Calculated properties

At the DFT-LDA level, orthorhombic NiW<sub>3</sub>MoSi<sub>7</sub> (Pmm2) shows a mean density of states in a window of roughly ±0.4 eV centred on E<sub>F</sub> of 0.538 states/eV per atom.